Computed values

LDA gives Hf5InSc3 (Fmm2) (remark: doubtful: it includes the strain energy of another functional's geometry) an E_form of -0.02 eV/atom.

HISS predicts that NiSi2 (Fm-3m) (-1.5% biaxial strain in the (110) plane) has a calculated band gap of 0.00 eV.